Simulation summary

When Ge4 Mo1 Ti1 (space group No. 13) (on the lattice of TiMoSi4) is calculated with r2SCAN meta-GGA, the average nearest-neighbour interatomic distance is 2.510 Å and the first-shell ⟨d⟩ at the Ge site is 2.731 Å.
We ran DFT (PBEsol) on Fe4 Sc1 Y1 (space group No. 216) (-1.5% biaxial strain in the (001) plane, other dimensions held) and found that its average nearest-neighbour interatomic distance is 2.567 Å, its shortest Fe–neighbor distance in the first coordination shell is 2.422 Å and its longest Fe bond length in the first coordination shell is 2.459 Å.
We ran DFT (PBE) on MnFePt6 (space group P4/mmm) (+3% biaxial strain in the (001) plane, other dimensions held) and found that its average nearest-neighbour interatomic distance is 2.803 Å, its shortest Pt–neighbor distance in the first coordination shell is 2.792 Å and its longest Pt bond length in the first coordination shell is 2.852 Å.
When a sheet of ordered Hf₀.₅Zr₀.₅O₂ (+2% uniaxial strain in its plane, at right angles to a shortest lattice vector, other dimensions held) is calculated with DFT (PBEsol), the average nearest-neighbour interatomic distance is 2.099 Å, the distance between the outermost atomic planes is 1.891 Å, the shortest O–neighbor distance in the first coordination shell is 2.093 Å and the longest O bond length in the first coordination shell is 2.134 Å.
We ran DFT (PBE) on lead titanium oxide (space group No. 221) (on the lattice of PbHfO3) and found that its average nearest-neighbour interatomic distance is 2.255 Å and its Ti-site bond length averaged over the 6 nearest neighbours is 2.082 Å.
We ran DFT (PBE) on Ag1 Li1 Nb2 O6 (space group No. 146) (on the lattice of NaLiNb2O6) and found that its average nearest-neighbour interatomic distance is 1.964 Å and its Ag-site bond length averaged over the 6 nearest neighbours is 2.523 Å.
We ran PBE+D3(BJ) on Ca1 O4 Sn2 Zn1 (space group No. 107) (+2% biaxial strain in the (001) plane, other dimensions held) and found that its average nearest-neighbour interatomic distance is 2.106 Å, its shortest Zn–neighbor distance in the first coordination shell is 2.014 Å and its longest Zn bond length in the first coordination shell is 2.014 Å.
When a sheet of ordered MoS₁.₅Se₀.₅ (+2.4% biaxial strain in its plane) is calculated with r2SCAN meta-GGA, the average nearest-neighbour interatomic distance is 2.442 Å, the distance between the outermost atomic planes is 3.211 Å, the shortest Se–neighbor distance in the first coordination shell is 2.543 Å and the longest Se bond length in the first coordination shell is 2.550 Å.
When a sheet of Pt1 Se4 Sn1 (+2.4% uniaxial strain in its plane, at right angles to a shortest lattice vector, other dimensions held) is calculated with DFT (PBE), the average nearest-neighbour interatomic distance is 2.580 Å, the distance between the outermost atomic planes is 2.970 Å, the shortest Pt–neighbor distance in the first coordination shell is 2.546 Å and the longest Pt bond length in the first coordination shell is 2.549 Å.
When tungsten carbide (space group No. 186) (on the lattice of WN) is calculated with r2SCAN meta-GGA, the average nearest-neighbour interatomic distance is 2.009 Å and the C-site bond length averaged over the 4 nearest neighbours is 2.054 Å.
When dicalcium ruthenate (space group No. 64) (+1.5% uniaxial strain along [010], other dimensions held) is calculated with DFT (PBEsol), the average nearest-neighbour interatomic distance is 2.059 Å, the shortest O–neighbor distance in the first coordination shell is 1.925 Å and the longest O bond length in the first coordination shell is 2.257 Å.
We ran DFT (PBEsol) on CsCl-type iron monoaluminide (+2% uniaxial strain along [001], other dimensions held) and found that its average nearest-neighbour interatomic distance is 2.481 Å, its shortest Al–neighbor distance in the first coordination shell is 2.481 Å and its longest Al bond length in the first coordination shell is 2.481 Å.
When Ba4 Hf3 O10 S2 Zr1 (space group No. 99) (+2% biaxial strain in the (001) plane, other dimensions held) is calculated with DFT (PBE), the average nearest-neighbour interatomic distance is 2.336 Å, the shortest Ba–neighbor distance in the first coordination shell is 2.947 Å and the longest Ba bond length in the first coordination shell is 3.052 Å.
When Cu1 K1 N2 Ti1 (space group No. 115) (+1% biaxial strain in the (001) plane, other dimensions held) is calculated with DFT (PBEsol), the average nearest-neighbour interatomic distance is 2.177 Å, the shortest Cu–neighbor distance in the first coordination shell is 2.022 Å and the longest Cu bond length in the first coordination shell is 2.022 Å.
We ran r2SCAN meta-GGA on Pt3Pd5Si8 (space group Pm) (+2.4% shear strain between [001] and [010]) and found that its average nearest-neighbour interatomic distance is 2.427 Å, its shortest Si–neighbor distance in the first coordination shell is 2.414 Å and its longest Si bond length in the first coordination shell is 2.873 Å.
We ran DFT (PBEsol) on Mo1 N2 Zr1 (space group No. 187) (+3% biaxial strain in the (0001) plane, other dimensions held) and found that its average nearest-neighbour interatomic distance is 2.230 Å, its shortest Zr–neighbor distance in the first coordination shell is 2.368 Å and its longest Zr bond length in the first coordination shell is 2.368 Å.
We ran r2SCAN meta-GGA on ordered Hg₃Sb₁.₅As₀.₅ (space group No. 166) (on the lattice of Cd6Sb3As) and found that its average nearest-neighbour interatomic distance is 2.808 Å and its Hg-site bond length averaged over the 8 nearest neighbours is 3.118 Å.
We ran DFT (PBE) on Ag1 Au3 Sn4 (space group No. 146) (+1% biaxial strain in the (0001) plane, other dimensions held) and found that its average nearest-neighbour interatomic distance is 2.911 Å, its shortest Ag–neighbor distance in the first coordination shell is 3.003 Å and its longest Ag bond length in the first coordination shell is 3.181 Å.
When MgZnSSe (space group Pmm2) (+2% uniaxial strain along [001], other dimensions held) is calculated with DFT (PBE), the average nearest-neighbour interatomic distance is 2.452 Å, the shortest Mg–neighbor distance in the first coordination shell is 2.484 Å and the longest Mg bond length in the first coordination shell is 2.583 Å.
We ran DFT (PBEsol) on Ge2 Ir1 Ni3 Si2 (space group No. 6) (+4.5% biaxial strain in the (100) plane, other dimensions held) and found that its average nearest-neighbour interatomic distance is 2.380 Å, its shortest Ge–neighbor distance in the first coordination shell is 2.408 Å and its longest Ge bond length in the first coordination shell is 2.905 Å.
We ran DFT (PBE) on Os1 Ti1 (space group No. 221) (on the lattice of HfOs) and found that its average nearest-neighbour interatomic distance is 2.818 Å and its Ti-site bond length averaged over the 8 nearest neighbours is 2.818 Å.
When CaAl2HfO6 (space group Imm2) (+2.4% uniaxial strain along [100], other dimensions held) is calculated with DFT (PBEsol), the average nearest-neighbour interatomic distance is 1.944 Å, the shortest Hf–neighbor distance in the first coordination shell is 2.046 Å and the longest Hf bond length in the first coordination shell is 2.098 Å.
When a sheet of In3GaTe4 (-1.5% biaxial strain in its plane) is calculated with DFT (PBE), the average nearest-neighbour interatomic distance is 2.749 Å, the distance between the outermost atomic planes is 5.635 Å, the shortest In–neighbor distance in the first coordination shell is 2.658 Å and the longest In bond length in the first coordination shell is 2.874 Å.
We ran rVV10 on Ge2SSe (space group Pmn21) (+1.2% shear strain between [100] and [001]) and found that its average nearest-neighbour interatomic distance is 2.538 Å, its shortest Ge–neighbor distance in the first coordination shell is 2.474 Å and its longest Ge bond length in the first coordination shell is 2.631 Å.